Formula & Symmetry & Case & Functional & Remark & Result \\
\hline
NbVO4 & Cmmm & +0.75% uniaxial strain along [001] & PBEsol & - & calculated band gap 0.00 eV \\
MgPbO3 & R3c & - & r2SCAN+rVV10 & - & shear modulus (Hill average) 74.21 GPa; Young's modulus (Hill average) 188.8 GPa; elastic constant C11 256.8 GPa; elastic constant C12 108.5 GPa; elastic constant C13 81.67 GPa \\
NbWO5 & Amm2 & +2.4% biaxial strain in the (001) plane & LDA & - & density of states within about 0.2 eV of the Fermi level 0.458 states/eV per atom \\
GeSiO4 & I41md & - & PBEsol & - & calculated smallest direct gap 2.482 eV \\
Bi4PO4Br & C2/m & fixed Bi4PO4I cell & AM05 & - & calculated band gap 0.31 eV \\
CoNiCu & I4mm & - & LAK & - & net magnetic moment 0.86 μB per atom \\
Mg4SnSiO8 & F-43m & -0.8% biaxial strain in the (001) plane & PBEsol & doubtful & hole mass (harmonic mean over directions) 3.284 m_e \\
NaCo4BiO7 & Cmc21 & - & r2SCAN & - & largest spin moment on one atom 2.630 μB \\
TaPtAl2 & I4/mmm & - & PET-OMat-S (machine-learned potential) & - & bulk modulus 164 GPa \\
Pb2SeTe & P3m1 & - & r2SCAN & - & volume 40.2 Å³ per atom \\
RbMg4YAs4 & P2/m & - & LAK & - & calculated smallest direct gap 1.389 eV \\
CsGaOS & Pmm2 & - & PBE & - & density 4.342 g/cm³; mean distance to the nearest neighbour 2.280 Å; lattice constant a 3.431 Å; lattice constant b 3.878 Å; lattice constant c 7.205 Å; mean distance from the Ga site to its 2 nearest neighbours 1.981 Å \\
PtSeTe & P3m1 & P = 0.5 GPa & r2SCAN+rVV10 & - & volume 22.5 Å³ per atom \\
PdAg3 & P-6m2 & - & r2SCAN+rVV10 & - & elastic Debye temperature 255.3 K \\
BeZn2 & Amm2 & - & r2SCAN+rVV10 & doubtful: it includes the strain energy of another functional's geometry & formation energy 0.15 eV per atom \\
CuInO2 & P4mm & - & PBE+D3(BJ) & - & density of states within about 0.2 eV of the Fermi level 0.301 states/eV per atom; mean Fermi velocity 5.561 10⁵ m/s \\
VSn2S5Se & P3m1 & uniaxial strain ∥ [1-100]: -0.8% & rev-vdW-DF2 & - & density of states within about 0.2 eV of the Fermi level 0.236 states/eV per atom; spin polarisation near the Fermi level 90.67 %; largest spin moment on one atom 1.163 μB; energy relative to the unstrained cell 0.475 meV/atom; uniaxial stress, positive in tension -0.860 GPa \\
cubic Ag2O & Pn-3m & - & PBEsol & - & lowest optical phonon at the zone centre (negative if imaginary) 43.66 cm⁻¹ \\
NbCoNiAl & P4mm & - & PET-OMat-S (machine-learned potential) & - & shear modulus (Hill average) 83.29 GPa; Young's modulus (Hill average) 216.3 GPa; elastic constant C11 267.9 GPa; elastic constant C12 124.8 GPa; elastic constant C13 143.8 GPa; elastic constant C33 250.9 GPa \\
SrGdSi4N7 & P63mc & - & PBE+U & - & net magnetic moment 0.54 μB per atom \\
Fe3Ge & Pm-3m & - & r2SCAN & doubtful: it includes the strain energy of another functional's geometry & formation energy -0.06 eV per atom \\
Ca2FeNbO6 & P4/mmm & - & SevenNet-l3i5 (machine-learned potential) & - & elastic constant C11 335.6 GPa; elastic constant C12 91.13 GPa; elastic constant C13 88.06 GPa; elastic constant C33 261.4 GPa; elastic constant C44 -618.9 GPa \\
Li2IrIn & F-43m & - & optB86b-vdW & - & calculated band gap 0.00 eV \\
SnCd2SeTe2 & P3m1 & fixed SnGe2SeTe2 cell & r2SCAN+rVV10 & - & density of states within about 0.2 eV of the Fermi level 0.113 states/eV per atom \\